Calculated properties

compound  symmetry  experiment  method  remark  enthalpy of formation [eV atom⁻¹]
La4N2Se3  Pnnm, no. 58  -  DFT-PBE  -  -1.86
Ge2BiSbTe5  Cm, no. 8  -  DFT-PBEsol  -  -0.08
MgO2 (magnesium peroxide)  R-3m, no. 166  MgO2 (Pa-3): formation enthalpy -622 kJ/mol (298 K)  MACE-MPA-0 (machine-learned potential)  -  -1.80
BiIn2GaO6  R3, no. 146  -  SevenNet-0 (machine-learned potential)  -  -1.52
Sc3PbC  Pm-3m, no. 221  -  DFT-PBEsol  -  -0.75
Rb2CsScF6  I4/m, no. 87  -  DFT (LDA)  doubtful: it includes the strain energy of another functional's geometry  -3.45
Cu3Au-type NbIr3  -  -  DFT-PBE  -  -0.63
CuBiBr2I2  P2/m  -  PBE+D3(BJ)  -  -0.64